Computed values

Formula & Space group & System & Theory & Remark & Result \\
\hline
Hf5 S5 Se3 Te2 & Cm & neutral tellurium antisite on the selenium site (site 3 of 3), calculated in a cell of 30 atoms & optB88-vdW & - & calculated energy gap between occupied and unoccupied states 0.056 eV \\
Cd4Hg2S3Se3 & Pmm2 & Au substituting for Cd (site 4 of 4), 1 in 8 & N12 & - & calculated energy gap between occupied and unoccupied states 0.000 eV \\
In3Al4As4Sb3 & Cm & - & GGA-PBEsol & - & calculated energy gap between occupied and unoccupied states 0.000 eV \\
germanium(II) telluride (GeTe) & P4/m & - & GGA-PBEsol & - & calculated energy gap between occupied and unoccupied states 0.000 eV \\
silicon(IV) oxide (SiO$_2$) & P6$_3$22 & rhenium replacing silicon, with 25% rhenium & WC & doubtful: the cell's symmetry or starting geometry may have kept it from a lower structure & calculated energy gap between occupied and unoccupied states 0.000 eV \\
rhombohedral BiAlO$_3$ & - & vanadium replacing aluminum, with 12.5% vanadium & HSE & - & calculated energy gap between occupied and unoccupied states 2.857 eV; total spin moment per cell 2 Bohr magnetons; largest atomic spin magnetic moment 1.836 Bohr magnetons \\
stannite-type Cu$_2$CdGeTe$_4$ & - & silicon replacing tellurium, sublattice concentration 1/16 & N12 & - & calculated energy gap between occupied and unoccupied states 0.000 eV \\
Al3 Ga4 N7 & Cm & manganese replacing aluminum (site 2 of 3), with 16.7% manganese & r²SCAN & - & calculated energy gap between occupied and unoccupied states 0.127 eV \\
Al1 As2 Ga5 Sb4 & Pm & - & SG4 & - & calculated energy gap between occupied and unoccupied states 0.040 eV \\
stannite-type MgCu$_2$SnSe$_4$ & - & antimony replacing tin, sublattice concentration 1/4 & r²SCAN & - & calculated energy gap between occupied and unoccupied states 0.000 eV \\
Ca1 Cr1 F5 & C2/m & nickel replacing chromium (site 1 of 2), sublattice concentration 1/4 & DD-r2SCANH & - & calculated energy gap between occupied and unoccupied states 4.747 eV; total spin moment per cell 0.000 Bohr magnetons; largest atomic spin magnetic moment 2.885 Bohr magnetons \\
cubic barium zirconium oxide & Pm$\bar{3}$m & chromium replacing zirconium, sublattice concentration 1/8 & HSE & - & calculated energy gap between occupied and unoccupied states 2.068 eV; total spin moment per cell 2 Bohr magnetons; largest atomic spin magnetic moment 2.028 Bohr magnetons \\
Mg1 O10 P2 V2 & C2/m & aluminum replacing vanadium, sublattice concentration 1/6 & HSEsol & - & calculated energy gap between occupied and unoccupied states 2.231 eV; total spin moment per cell 4 Bohr magnetons; largest atomic spin magnetic moment 0.786 Bohr magnetons \\
Cl3 Ge1 Na1 & R3c & neutral vacant germanium site, calculated in a cell of 30 atoms & HSE & - & calculated energy gap between occupied and unoccupied states 2.503 eV \\
In4GaP3Sb2 & I-4m2 & neutral P vacancy (next to 2 Ga and 2 In), 30-atom cell & r2SCAN+D3(BJ) & - & calculated energy gap between occupied and unoccupied states 0.000 eV \\
Cu1 F6 Sr2 & Cmce & gold replacing copper, sublattice concentration 1/4 & DD-RSH-CAM & - & calculated energy gap between occupied and unoccupied states 7.469 eV; total spin moment per cell 2 Bohr magnetons; largest atomic spin magnetic moment 0.921 Bohr magnetons \\
As2 Be1 & P2$_1$/c & neutral arsenic interstitial, calculated in a cell of 48 atoms & DFT-LDA & - & calculated energy gap between occupied and unoccupied states 0.103 eV \\
GST-124 (GeSb$_2$Te$_4$) & R3m & titanium replacing antimony (site 1 of 2), sublattice concentration 1/8 & SOGGA11 & - & calculated energy gap between occupied and unoccupied states 0.000 eV \\
Cs1 Na1 Sb1 & I4/mmm & - & DFT-LDA & - & calculated energy gap between occupied and unoccupied states 0.000 eV \\
Ti3Ni4Ge2Si2 & C2/m & - & HSEsol & - & calculated energy gap between occupied and unoccupied states 0.000 eV \\
LiNbO3-type ZnTiO3 & R3c & Ir substituting for Ti, 1 in 8 & HSE & - & calculated energy gap between occupied and unoccupied states 1.623 eV; total spin moment per cell 1 Bohr magnetons \\
layered perovskite Rb$_2$NiF$_4$ & - & - & HSE & - & calculated energy gap between occupied and unoccupied states 6.260 eV; largest atomic spin magnetic moment 1.780 Bohr magnetons \\
HfSe & I41md & P substituting for Se, 1 in 18 & GGA-PBEsol & - & calculated energy gap between occupied and unoccupied states 0.000 eV \\
As5 Ga3 In4 P2 & R3m & - & mBEEF & - & calculated energy gap between occupied and unoccupied states 0.124 eV \\